At the LDA level, a Ca dopant on a Pt site (Ca(Pt)) (site 2 of 2) in Ni3Ti-type Pt3Ti (substituted fraction x = 1/24) shows a density of states within about 0.4 eV of the Fermi level of 0.589 states/eV per atom.